Calculated properties

r2SCAN+SOC predicts that Al3 Au1 Hf3 Ni1 Pd1 in P3 has a near-Fermi-level density of states (DOS, window half-width ≈ 0.4 eV) of 0.482 states/eV per atom.
r2SCAN+rVV10 predicts that O_F in lutetium fluoride in Pm-3m (1 out of 24) has an energy of substitution of 4.5 eV.
HSEsol predicts that Zn substituting for Fe in FeN2 in Pnnm (1 in 8) has a near-Fermi-level density of states (DOS, window half-width ≈ 0.4 eV) of 0.131 states/eV per atom.
DFT-r2SCAN predicts that B_N[0] in B2 Co1 N2 Ni1 Y2 in P-4m2 (supercell size: 32 atoms) has an avg. 1NN radial relaxation around the defect (+ outward, − inward) of 0.169 Å and a maximum atomic displacement in the host lattice of 0.169 Å.
DFT-HSE06 gives the (100) surface of BiSb3Se6 in P21/m (11.4 Å film) a specific surface energy of 0.1 J/m^2.
WC predicts that iridium in R-3m has a near-Fermi-level density of states (DOS, window half-width ≈ 0.2 eV) of 1.054 states/eV per atom and a ⟨vF⟩ of 5.435 10⁵ m/s.
PET-MAD-S 1.6 (machine-learned potential) gives Cu1 La1 Zr1 in Cmcm a wavenumber of the lowest-lying optical phonon at the Brillouin zone centre (negative if imaginary) of 33.59 cm^-1.
r2SCAN+SOC gives Cd_Ga (11-fold site) in Co1 Ga2 in P21/m (1 out of 24) (remark: doubtful: it includes the strain energy of another functional's geometry) an energy of substitution of 0.9 eV.
DFT-PBEsol gives a (110)-oriented Al1 Fe1 Mn1 V1 surface in F-43m (thickness t = 4.0 Å) (remark: doubtful) a specific surface energy of 2.6 J/m^2.
AM05 gives the (001) surface of Ba2ScO4 in I4/mmm (19.8 Å film) a work function of 3.6 eV.
DFT-HSE06 predicts that As11 Ga6 In6 P1 in Amm2 has a calculated density of 5.085 g/cm³, an average nearest-neighbour interatomic distance of 2.500 Å, an a of 12.55 Å, a lattice constant b of 10.19 Å, a lattice parameter c of 10.02 Å and an average distance between P and its 4 nearest neighbours of 2.422 Å.
DFT-r2SCAN gives Ir substituting for Rh in RhNiCu2 in I-4m2 (1 in 8) an a of 3.666 Å, a lattice parameter c of 7.116 Å, an average distance from the dopant site to its 12 nearest neighbors of 2.564 Å and a relative change in volume per atom of 0.147 %.
HISS predicts that a (110)-oriented Cu4 Pt5 W1 surface in P4/mmm (thickness t = 7.8 Å) has a calculated bandgap energy of 0.0 eV.
rev-vdW-DF2 predicts that Mo2 S1 Se1 Te4 W1 in Cm has a calculated bandgap energy of 0.8 eV.
HISS+SOC gives a (10-10) film of Ta2NbP3 (about 10 Å thick ({11-20} on the underlying hexagonal axes), with Mo for the outermost Ta) a near-Fermi-level density of states (DOS, window half-width ≈ 0.2 eV) of 0.424 states/eV per atom.
DFT-HSE06 gives Cr1 N4 Nb1 Ti2 in P2/m a net spin moment of 0.3 Bohr magnetons per atom.
OFR2 predicts that Bi3 O6 Sc1 in P21/c (remark: doubtful: it includes the strain energy of another functional's geometry) has an E_f of -1.8 eV atom⁻¹.
DFT-r2SCAN gives a (001)-oriented Au1 Ca6 Pt5 surface in Immm (thickness t = 14.7 Å) a specific surface energy of 0.9 J/m^2.
BLYP predicts that A15 Ta3Au has a near-Fermi-level density of states (DOS, window half-width ≈ 0.4 eV) of 1.125 states/eV per atom.
DFT-PBEsol predicts that Au3 Ba1 Ge1 in P4/nmm has a cell volume per atom of 23 Å^3/atom.
DFT-r2SCAN gives K_Na in sodium tetrachlorogallate in P212121 (1 out of 4) (remark: doubtful: it includes the strain energy of another functional's geometry) an energy of substitution of -0.5 eV.
rev-vdW-DF2 gives Cu1 Rh3 Ti2 in P-3m1 a near-Fermi-level density of states (DOS, window half-width ≈ 0.4 eV) of 0.440 states/eV per atom.
r2SCAN+SOC gives the (100) surface of TaNbC2 in P4/nmm (9.4 Å film) a calculated bandgap energy of 0.0 eV.
DFT-HSE06 gives As2 O6 Ra1 in P-31m a cell volume per atom of 14 Å^3/atom.